{"formula": "Ba-doped m-Hf0.5Zr0.5O2 (P21/c), 3.12 cat% Ba, with 1.56% compensating O vacancies", "case": "clamped to the polar phase's (111) plane at +2% biaxial strain, in its own lowest orientation, one quasi-random Zr16Hf15BaO63 cell", "xc": "HSE06 on r²SCAN+rVV10 geometries", "remark": "not checked against measurements", "theoretical band gap (counting any defect levels) [eV]": 5.4}
{"formula": "beta-trisilicon tetranitride", "case": "N on the Si site (N_Si), charge 0, spin 1/2, about C1 symmetry, nucleus: Si with 4 N at 1.72 to 1.79 Å, 2.76 Å from the atom with the most spin", "xc": "r²SCAN on HSE06 geometries", "remark": "the isotropic part lacks core polarization", "isotropic ²⁹Si hyperfine parameter A_iso [MHz]": -5.18, "²⁹Si anisotropic HFCC A_aniso (A∥ = A_iso + 2A_aniso) [MHz]": -1.54}
{"formula": "polar Pca2₁ HfO2 containing Sr on 3.12% of cation sites together with compensating O-site vacancies on 1.56% of O sites", "case": "(111) film at +3% biaxial strain, one quasi-random Hf31SrO63 cell, uniform polarization reversal with oxygen crossing the cation planes, through Pbcm", "xc": "r²SCAN+rVV10", "remark": "not checked against measurements", "switching barrier Eb [meV per formula unit]": 173.1, "energy difference between the reversed and initial states at fixed dopant positions [meV per formula unit]": -2.4, "spontaneous polarization Ps (half the switched charge along c) [μC/cm2]": 74.0, "out-of-plane Ps [μC/cm2]": 41.6}
{"formula": "gas-phase ligand-exchange reaction Rh(CH2CHCH2)(CO)2 + BH3 → RhH(CO)2 + BH2CH2CHCH2", "xc": "r²SCAN-D4//ωB97X-D3(BJ)", "remark": "not checked against measurements", "enthalpy of reaction at 298 K [kJ mol⁻¹]": 101.4}
{"formula": "the gas-phase dissociative ionization e⁻ + SnH3(NH2) → SnH2(NH2) + H⁺ + 2 e⁻", "xc": "CCSD(T)//ωB97X-D3(BJ)", "remark": "not checked against measurements", "minimum energy thermochemically required for the reaction at 0 K [eV]": 16.72}
{"formula": "reaction Ni(iPr-amd)2(g) + 6 SiH2Cl2(g) → NiSi2(s) + 2 CH3CH(CH3)NC(CH3)NC(CH3)CH3(g) + 4 SiHCl3(g) + 5 H2(g)", "case": "iPr-amd: N,N'-diisopropylacetamidinate", "xc": "ωB97M-V with measured sublimation enthalpies and rev-vdW-DF2's formation energy of the solid", "remark": "this method missed its lab check", "reaction enthalpy at 298 K [eV]": -0.93}
{"formula": "amorphous Ga-Zn oxide (Ga:Zn = 1:1)", "case": "O atom (neighbours Ga at 1.84 Å (which has 3 O), Ga at 1.84 Å (4 O), Zn at 1.98 Å (4 O); 2.98 Å from the defect) at an O vacancy (charge +1; the missing O was bonded to 1 Ga and 2 Zn; nearest metals Ga at 1.7 Å, Zn at 2.0 Å, Zn at 2.1 Å, Zn at 2.9 Å and Zn at 3.8 Å)", "xc": "HSE06 on r²SCAN geometries", "remark": "not checked against measurements; a learned potential made the glass; this form is never the stable one in HSE06", "isotropic hyperfine interaction constant of the ¹⁷O nucleus [MHz]": -52.3, "¹⁷O HFC tensor principal value of least magnitude [MHz]": -41.1, "intermediate-magnitude principal value of the ¹⁷O hyperfine tensor [MHz]": -41.5, "largest-magnitude ¹⁷O A-tensor principal component [MHz]": -74.2}
{"formula": "non-crystalline In–Ga–Zn oxide with [In]:[Ga]:[Zn] = 2:1:2", "case": "Zn atom (neighbours O at 1.94, 2.06 and 2.12 Å; H at 1.54 Å; nearest metal Zn at 2.95 Å; 1.54 Å from the defect) at interstitial H (charge -1; as H on metal; nearest metals Zn at 1.5 Å, Zn at 1.9 Å, Zn at 2.3 Å, In at 2.7 Å and Zn at 3.3 Å)", "xc": "LAK ΔSCF on r²SCAN geometries", "remark": "not checked against measurements; a learned potential made the glass; usually not the lowest form at this charge; includes a lasting rearrangement of the glass; without the cell's charged background, about 0.2 eV higher per unit of positive charge", "EB(Zn 2p) − ⟨EB(Zn 2p, defect-free film)⟩ [eV]": 0.13}
{"formula": "parallel bilayer of CdI2-type PbCl2 on InSe in AbbA BcA stacking", "case": "sites lettered from the bottom, anions in capitals, strained to a common lattice", "xc": "HSE06 on r²SCAN+rVV10 geometries", "remark": "not checked against measurements", "highest valence-band energy minus the top-side vacuum energy, at 0.19 of the way from the Γ point to the K point [eV]": -6.282, "layer-projected weight of the valence band maximum (VBM) on layer 1 from the bottom [%]": 96, "layer-projected weight of the valence band maximum (VBM) on layer 2 from the bottom [%]": 4, "conduction band minimum at Γ relative to the top vacuum level [eV]": -4.189, "layer-projected weight of the conduction band minimum (CBM) on layer 1 from the bottom [%]": 92, "layer-projected weight of the conduction band minimum (CBM) on layer 2 from the bottom [%]": 8}
{"formula": "CH3NCH2 adsorbed on the Si-terminated Mo3Si(110) surface", "xc": "r²SCAN+rVV10//rev-vdW-DF2", "remark": "the same calculation in rev-vdW-DF2 missed its lab check on binding energies", "G_ads (harmonic), 10 Pa, 200 °C [eV]": -0.35, "G_ads (harmonic), 10 Pa, 300 °C [eV]": -0.07, "G_ads (harmonic), 10 Pa, 400 °C [eV]": 0.21}
{"formula": "non-crystalline In–Ga–Zn oxide with [In]:[Ga]:[Zn] = 4:1:1", "case": "O atom (bonded to 3 In and 1 Ga at 1.97 to 2.35 Å), defect-free, quenched sample 4", "xc": "HSE06 on r²SCAN geometries", "remark": "such values missed their lab check; a learned potential made the glass", "¹⁷O QCC (C_Q) [MHz]": 2.38}
{"formula": "gaseous PdF2", "case": "name: palladium difluoride", "xc": "ωB97M-V//ωB97X-D3(BJ)", "palladium 4d content of the orbital containing the added electron in the relaxed negative ion [%]": 72, "fluorine 2p content of the orbital containing the added electron in the relaxed negative ion [%]": 26, "root-mean-square radius of the excess electron's orbital at the optimized anion geometry [Å]": 1.3}
{"formula": "MgCl2(10-14)", "case": "reaction Mg* + 2 Cl* + TMEDA(g) → Mg vacancy + MgCl2(TMEDA)(g) (TMEDA = tetramethylethylenediamine) at a top Mg atom (originally bonded to 5 Cl), 1.56 nm² cell", "xc": "HSE06-D3(BJ)//r²SCAN+rVV10", "remark": "not checked against measurements", "overall ΔE per removed atom [eV]": 1.11}
{"formula": "beta-gallium sesquioxide", "case": "vacant Ga site paired with H in an interstitial position (Va_Ga–H_i), charge -1, spin 1/2, on the Ga site with 4 O at a mean 1.84 Å, about Cs symmetry, nucleus: O with 2 Ga at 1.98 Å, with the most spin", "xc": "HSE06", "oxygen-17 hyperfine interaction tensor eigenvalue closest to zero [MHz]": 87.1, "intermediate-magnitude principal value of the ¹⁷O hyperfine tensor [MHz]": 89.5, "¹⁷O principal hyperfine coupling constant (largest in magnitude) [MHz]": -318, "core spin-polarisation contribution to A_iso(¹⁷O) [MHz]": 116}
{"formula": "wurtzite AlN with In on 33.3% of the cation sites", "case": "(0001) film at +2% biaxial strain, one quasi-random Al32In16N48 cell, uniform polarization reversal through the layered hexagonal structure", "xc": "HSE06 on r²SCAN+rVV10 geometries", "remark": "not checked against measurements", "switching barrier Eb [meV per formula unit]": 393.2}
{"formula": "the gas-phase dissociation B(CF3)2⁺ (rearranged) → B(CF3) + CF3⁺", "xc": "ωB97M-V//ωB97X-D3(BJ)", "remark": "not checked against measurements", "0 K dissociation energy [eV]": 6.66}
{"formula": "the aqueous cleavage of the Si-N bond of SiF3-NHSiH3 (a cluster model of silicon nitride) by HF with H3PO4", "case": "3 further explicit waters, etchant at 1 mol/L, its parts already together, associative path", "xc": "LC-ωPBE-D3(BJ)/SMD//B3LYP-D4", "remark": "this method missed its lab check", "Gibbs free energy of the third intermediate (adduct) relative to the separated reactants at 25 °C [kJ mol⁻¹]": -45.9, "Gibbs energy ΔG of the post-reactive complex relative to the reactants at infinite separation (25 °C) [kJ mol⁻¹]": -53.1}
{"formula": "Si(001)-2×1 surface without adsorbates", "case": "band of the Si-H stretch of SiH bonded to two Cl and Ge (one mode per cell) at the reacting site after the step SiH2Cl2(g) → SiHCl2* + H* (at the two atoms of one dimer (bare Si and bare Ge)), 2.4 nm² cell", "xc": "PBEsol", "remark": "the product may have lower forms", "ω_harm [cm^-1]": 2142}
{"formula": "the reaction Zn(C2H5)2* → Zn(C2H5)* + C2H5* on Ir(111) precovered with 15.5 Zn per nm²", "case": "1.03 nm² cell", "xc": "RPBE//rev-vdW-DF2", "remark": "the reactant is unbound in this method, so this means little", "forward activation barrier from the adsorbed reactant [eV]": 0.33}
{"formula": "wurtzite AlN", "sg": "P63mc", "case": "interstitial Fe", "xc": "r2SCAN", "remark": "a lower state may be missing", "number of unpaired electrons in the +3 charge state": 1, "number of unpaired electrons in the +2 charge state": 0.0, "number of unpaired electrons in the +1 charge state": 3, "number of unpaired electrons in the 0 charge state": 2, "number of unpaired electrons in the -1 charge state": 1, "Fe local moment for q = +3 (PAW sphere) [Bohr magnetons]": 0.97}
{"formula": "freestanding (001)-oriented monoclinic HfO2 (P21/c) thin film with a thickness of 6 cation layers", "case": "with 4 H2O taken up on each face per 26 Å² cell", "xc": "r²SCAN+rVV10", "remark": "not checked against measurements; some molecules are loosely bound and turn easily; sensitive to the arrangement of H; the k-mesh can miss a band edge", "depth of the bulk conduction band minimum below the mean vacuum level of the two faces [eV]": 2.18}
{"formula": "single bromine atom substituted into the tungsten lattice 3.1 Å beneath the (100) face", "xc": "RPBE on rescaled rev-vdW-DF2 geometries", "remark": "the same calculation in rev-vdW-DF2 missed its lab check on pure metals", "E_f(Br_W) vs. HBr(g) − 0.5 H2(g) and solid W [eV]": 5.41}
{"formula": "the gas-phase dissociative electron attachment e⁻ + AlCl2(OEt) → AlCl2 + OEt⁻", "xc": "B2GP-PLYP-D3(BJ)//ωB97X-D3(BJ)", "remark": "not checked against measurements", "minimum energy thermochemically required for the reaction at 0 K [eV]": 3.25}
{"formula": "reaction H2O + SiH2(OH)(SiH2PH2) → SiH2(OH)2 + SiH3(PH2) in aqueous solution", "case": "undissociated molecules at 1 mol/L in pure water, no explicit solvent", "xc": "LC-ωPBE-D3(BJ)/SMD//B3LYP-D4", "remark": "checked against only a few measurements", "ΔG of reaction (25 °C) [kJ mol⁻¹]": -100.6}
{"formula": "Hf-site La at the (011) head-to-tail 90° domain boundary in ferroelectric Pca21 HfO2", "case": "a twin that exchanges b and c, by the operation (a,c,b), charge -1, defect at (0, 0, 0) of the non-polar parent's cell, one defect per 74 Å² of wall, wall moving with oxygen staying in its cation tetrahedron", "xc": "PBEsol on r²SCAN+rVV10 geometries", "remark": "not checked against measurements; the periodic cell distorts the wall's potential step; the wall slides freely from some places; uncorrected for its images' field, which can attract the wall", "overall DW propagation barrier across the defect site (easier direction) [eV]": 0.295, "largest overall uphill energy for the domain wall to get past the defect, harder of the two directions [eV]": 0.450}
{"formula": "isolated neutral B–O atom pair", "case": "lowest electronic state found, relative to the separate atoms", "xc": "scalar-relativistic ωB97M-V", "remark": "not checked against measurements", "interaction energy ΔE_int at 0.05 Å [eV]": 8368.3, "interaction energy ΔE_int at 0.07 Å [eV]": 5372.6, "interaction energy ΔE_int at 0.1 Å [eV]": 3243.3, "interaction energy ΔE_int at 0.125 Å [eV]": 2299.2, "interaction energy ΔE_int at 0.15 Å [eV]": 1695.7, "interaction energy ΔE_int at 0.2 Å [eV]": 995.1}
{"formula": "initially bare Mo(110), after adsorbing 1.2 F per nm²", "case": "0.84 nm² cell", "xc": "r²SCAN+rVV10", "mean Bader charge of added F bonded to 3 Mo [e]": -0.75, "d(F-Mo), mean for added F bonded to 3 Mo [Å]": 2.239}
{"formula": "SiMe4 adsorbed on fluorinated α-Al2O3(0001), with 15.3 bridging F per nm²", "case": "coverage 0.73 per nm², intact", "xc": "RPBE-D3//r²SCAN+rVV10", "remark": "not checked against measurements", "binding energy to the surface (negative if bound) [eV]": -0.33}
{"formula": "tetragonal niobium monoarsenide", "sg": "I41md", "case": "free-standing (100) nanofilm (thickness 1.21 nm), 7 atomic layers", "xc": "RPBE on rescaled r²SCAN geometries", "remark": "not checked against measurements", "per-atom excess energy E_exc vs. bulk (0 K) [eV/atom]": 0.375, "excess energy per unit nominal surface area at 0 K [J m⁻²]": 2.03}
{"formula": "cubic copper", "sg": "Fm-3m", "case": "N_i-O_i defect pair, 108-site supercell, 3.71 Å apart, sharing 1 host neighbour, N beside 6 Cu, O beside 6 Cu", "xc": "r2SCAN", "relaxation volume difference ΔΩ_rel (pair minus sum of isolated defects) [Å³]": 0.3, "max. displacement of a matrix atom [Å]": 0.24, "Bader charge on N [e]": -1.20, "d_min(N-Cu) [Å]": 1.84, "Bader charge on O [e]": -1.14, "d_min(O-Cu) [Å]": 1.87}
{"formula": "monoclinic hafnium zirconate", "sg": "Pc", "case": "vacant O site (Va_O), on the O site with 2 Hf + 2 Zr neighbours at a mean 2.19 Å, net spin 1 μB at charge +1 and 0 μB at charge 0, in a metastable form at charge +1", "xc": "HISS", "remark": "such values missed their lab check", "vertical photoluminescence energy for electron capture at charge +1 [eV]": 0.97, "vertical photoionization energy for electron emission from charge state 0 [eV]": 3.05}
{"formula": "a Si vacancy near the interface of SiO2 on Si(110)", "case": "4.7 Å into the Si from interface 1, at a site bonded to 4 Si", "xc": "TASK", "remark": "one site in one model; one charge is only metastable; a nearby site is lower; a lower state of another sort isn't counted; the same calculation in HSE06 missed its lab check", "E(+2/+1) − EV, with EV of Si [eV]": -0.52, "E(+1/0) − EV, with EV of Si [eV]": -0.33}